Computed values

atomic O adsorbed on amorphous SiO2 with 4.1 F per nm², θ = 0.69 nm⁻² by ωB97M-V//r2SCAN+rVV10 (remark: not checked against measurements; distant slab atoms move, so it may depend on the cell's size; one small patch, and a learned potential made the glass; the surface is metastable, as it has a lower form; a bond of the surface opens) => adsorption energy (negative if bound) -1.49 eV, adsorption energy (against half a free O2 molecule) 1.18 eV
SiMe4 adsorbed on amorphous Al2O3 with 7.2 OH per nm², adsorbed without dissociation, 0.90/nm² by r2SCAN+rVV10 (remark: not checked against measurements; one small patch, and a learned potential made the glass; the surface is metastable, as it has a lower form) => adsorption energy (negative if bound) -0.56 eV